First-principles data

magnesium lead selenide (MgPb4Se5) in C2/m, (010)-oriented surface, 8.4 Å thick film | HSEsol | electron affinity 3.3 eV